## stannite Cu2CdGeSe4 [I-42m, tetragonal], -4.5% biaxial strain in (100), no Poisson relaxation
PBEsol+D3(BJ) results
elastic strain energy: 46.09 meV/atom
average in-plane normal stress (+ tensile, − compressive): -7.567 GPa

## beta-MoSi2 [P6222]
PBEsol results
threshold energy for strong absorption (10 per micrometer): 1.203 eV
reflectivity at 589 nm: 55.11 %
RI at 589 nm: 5.016
RI at 193 nm: 2.158
k at 193 nm: 3.692
measured: MoSi2 (C11b, I4/mmm): refractive index 5.212 (single crystal, at 1239.8 nm, along c, ellipsometry)

## GePbMg2O4 [Pmm2]
LDA results
remark: doubtful: it includes the strain energy of another functional's geometry
formation energy from the elements: -2.0 eV/atom

## Al2 As2 In1 Sb1 [Cm, monoclinic]
mBEEF results
remark: doubtful: it includes the strain energy of another functional's geometry
formation energy from the elements: -0.4 eV/atom

## Br6 Rb2 U1 [Fm-3m, cubic], +4.5% biaxial strain in (001), no Poisson relaxation
HSE06 results
remark: doubtful
D(E) averaged from about 0.2 eV below to about 0.2 eV above E_F: 0.623 states/eV per atom
spin polarization P close to the Fermi level: 100 %

## Cr3MnSe8 [R-3m], -4.5% biaxial strain in the (0001) plane, other dimensions held
rev-vdW-DF2 results
theoretical energy band gap: 0.0 eV

## Co4 Fe1 Pt4 [I4/mmm, tetragonal]
PBEsol results
cell volume per atom: 13 Å3/atom

## Ir1 La4 O7 [C2/m, monoclinic]
r2SCAN results
unit-cell parameter a: 13.58 angstrom
unit-cell edge length b: 3.948 angstrom
unit cell dimension c: 9.486 angstrom
crystallographic density D_x: 7.668 g/cm³
mean nearest-neighbor separation: 2.224 angstrom
angle between the a and c axes of the conventional cell: 132.9 °